Simulation summary

GeC5Si2 (No. 8), (010) face, thickness t = 7.5 Å by GGA-PBE → work function φ 4.98 eV